With the study of adsorption in HSE06 (starting from r²SCAN+D4's structures), we obtain for the (0001) facet of AgBi₄Te₇ (#164) an adsorption energy of CO by HSE06 of 0.00 eV.

Calculations on HfZr₄N₆ (#12) with r²SCAN yield a density of 7.40 g/cm³, an energy above competing phases of 28 meV/atom, a cohesive energy of 7.11 eV/atom and a states at Fermi level of 0.24 per eV per atom.

With LDA, we obtain for CaLa3Te4 (Cmmm) a formation energy of -1.62 eV per atom.

With r²SCAN+rVV10, we obtain for the (130) facet of AgZnInTe₃ (#20) an ionization energy of 5.33 eV.